DFT results

Zn(acac) adsorbed on Ir(111), acac: acetylacetonate
functional: optB88-vdW//rev-vdW-DF2
remark: the same calculation in rev-vdW-DF2 missed its lab check
formation energy (against Zn(s), CH4(g), H2O(g) and H2(g)): 3.23 eV

atomic Ta adsorbate on the TaSi₂(101̄2) surface with Si termination
functional: r2SCAN+rVV10//rev-vdW-DF2
remark: the same calculation in rev-vdW-DF2 missed its lab check
formation energy (against Ta(s)): 0.87 eV

Cp adsorbed on Ru(0001)
functional: optB88-vdW//rev-vdW-DF2
remark: the same calculation in rev-vdW-DF2 missed its lab check
formation energy (against CH4(g) and H2(g)): 3.69 eV

V_O near the a-Al₂O₃/a-InGa₃Zn₂O₈ interface, layer: amorphous InGa₃Zn₂O₈, distance from interface 2: 6.5 Å, bonded atoms: 1 Ga + 2 In + 1 Zn, Fermi level: VBM of a-InGa₃Zn₂O₈, reference: O₂ molecules
functional: r²SCAN
remark: one site in one model; not checked against measurements
formation energy (charge +1): 3.18 eV
formation energy (charge 0): 4.32 eV

adsorbed CH₃C(O)CHC(CH₂)O on Rh(111)
functional: RPBE//rev-vdW-DF2
remark: the same calculation in rev-vdW-DF2 missed its lab check
formation energy (against CH4(g), H2O(g) and H2(g)): 6.87 eV

CH₃N(CH₃)CH₂CHN(CH₂)CH₃/CoAl(110) with mixed Al/Co termination
functional: rev-vdW-DF2
remark: this method missed its lab check
formation energy (against CH4(g), NH3(g) and H2(g)): 4.78 eV

interstitial H near the pseudomorphic Al₀.₂₅Ga₀.₇₅N/GaN(0001) interface, 0.1 Å into the Al0.25Ga0.75N from interface 2, the N face, (000-1), of GaN against Al0.25Ga0.75N, bonded to 1 Ga + 1 N at charge +1, bonded to 1 Al + 2 Ga at charge -1, Fermi level at the VBM of GaN, against H2 molecules
functional: r²SCAN
remark: one site in one model; not checked against measurements
formation energy (charge 0): 2.90 eV
formation energy (charge -1): 4.28 eV

F-doped amorphous Ga-Zn-O (one F_O, Ga:Zn = 1:5), O site with Ga–O = 1.80 Å and Zn–O = 1.89, 1.98 Å before defect formation, E_F = E_CBM, chemical potentials from ½F₂ and ½O₂
functional: HSE06 (relaxed in HSE06)
remark: a learned potential made the glass; not checked against measurements; one site in one model; the ion has left its site, so it's more like an interstitial near a neutral vacancy
formation energy (charge -1): 0.97 eV

SiHI₂ on Si-terminated tetragonal MoSi₂(112) in the presence of preadsorbed molybdenum (19.4 × 10¹⁴ atoms/cm²), slab cell with a surface area of 1.24 nm²
functional: RPBE//rev-vdW-DF2
remark: the same calculation in rev-vdW-DF2 missed its lab check on clean surfaces; an adsorbed state may be short-lived
formation energy (against HI(g), SiH4(g) and H2(g)): -3.66 eV

Al(C2H5)Cp adsorbed on Al/Sc-terminated Al3Sc(111)
functional: r2SCAN+rVV10//rev-vdW-DF2
remark: the same calculation in rev-vdW-DF2 missed its lab check; some starts fell apart, so it may be short-lived
formation energy (against Al(s), CH4(g) and H2(g)): 6.92 eV

Mo(cyclo[CCHCHCHCH])Cp adsorbed on Mo(321)
functional: rev-vdW-DF2
remark: this method missed its lab check
formation energy (against Mo(s), CH4(g) and H2(g)): 7.54 eV

interstitial O in amorphous In-Ga oxide (In:Ga = 1:5), at a site where it rests at charge 0 as a peroxide ion, with O bonded to Ga at 1.99 Å, Ga at 2.07 Å, and O bonded to Ga at 1.88 Å, Ga at 2.34 Å, Fermi level at the conduction band minimum, against ½O2
functional: r²SCAN
remark: a learned potential made the glass; not checked against measurements, and a related check on crystals missed; one site in one model
formation energy (charge 0): 0.93 eV
formation energy (charge -2): -2.57 eV

nitrogen substituting for oxygen in amorphous InGaZnO₄ with a low density of 5.53 g/cm³, O site with Ga–O = 1.88 Å and Zn–O = 1.96, 2.03, 2.12 Å before defect formation, E_F = E_CBM, chemical potentials from ½N₂ and ½O₂
functional: r²SCAN
remark: a learned potential made the glass; not checked against measurements, and a related check on crystals missed; a single hole may be bound too weakly; one site in one model; includes a lasting rearrangement of the glass
formation energy (charge 0): 4.45 eV

atomic N adsorbed on Al-terminated Al3Ta(110)
functional: r2SCAN+rVV10//rev-vdW-DF2
remark: the same calculation in rev-vdW-DF2 missed its lab check
formation energy (against NH3(g) and H2(g)): 0.14 eV

N on O's site in amorphous In-Ga-Zn oxide (In:Ga:Zn = 1:2:1), at an O site originally bonded to Ga at 1.88 Å, Zn at 2.03 Å, Zn at 2.12 Å, In at 2.32 Å, Fermi level at the conduction band minimum, against ½N2 and ½O2
functional: r²SCAN
remark: a learned potential made the glass; not checked against measurements, and a related check on crystals missed; a single hole may be bound too weakly; one site in one model
formation energy (charge 0): 4.74 eV

Al(acac)(CH₃)* on Cu(111), acac: acetylacetonate
functional: r2SCAN+rVV10//rev-vdW-DF2
remark: the same calculation in rev-vdW-DF2 missed its lab check
formation energy (against Al(s), CH4(g), H2O(g) and H2(g)): 3.38 eV